DFT results

Cm(OH)₃ (P6₃/m) was studied in DFT-HSE06, where its calculated band gap E_g equals 4.88 eV.
Within DFT-HSE06, LiCuZrSeS₂ (Cmcm) is found to have a calculated band gap E_g of 0.92 eV.
CrWO₄ (Cmmm) was studied in GW (G0W0@HSE06), where its calculated band gap E_g equals 1.10 eV.
Within DFT-r2SCAN, Hf₄CoN₂ (Cmcm) is found to have a calculated band gap E_g of 0.00 eV.
In the lab, Ni2CoS4 (Fd-3m) shows a band gap of 0 eV (spinel, metallic, no gap). spinel Ni₂CoS₄ was studied in DFT-HSE06, where its calculated band gap E_g equals 0.00 eV.
Within DFT-HSE06, C5H3NI2 (Fmm2) is found to have a calculated band gap E_g of 3.87 eV.
Within DFT-HSE06, Sr₄FeSnO₈ (P4/mmm) is found to have a calculated band gap E_g of 0.00 eV.
Ca₂IrAgC (P4/mmm) was studied in DFT-HSE06, where its calculated band gap E_g equals 0.00 eV.
Within DFT-HSE06, RbTlSnCl₄ (I4mm) is found to have a calculated band gap E_g of 1.99 eV.
Within DFT-r2SCAN, HfSn(BO3)2 (R-3) is found to have a calculated band gap E_g of 4.06 eV.
Yb3Pd4Ge4 (Immm) was studied in DFT-r2SCAN, where its calculated band gap E_g equals 0.00 eV.
Rb₂TiSe₃ (Cmcm) was studied in DFT-HSE06, where its calculated band gap E_g equals 1.66 eV.
Co3S4 (C2/m) was studied in DFT-HSE06, where its calculated band gap E_g equals 0.00 eV.
Within DFT-HSE06, CsNbO(P2O7) (P21/c) is found to have a calculated band gap E_g of 5.19 eV.
K2TaF8 (P-1) was studied in DFT-HSE06, where its calculated band gap E_g equals 4.38 eV.
Within DFT-HSE06, Hf₅Te₈ (C2/m) is found to have a calculated band gap E_g of 0.00 eV.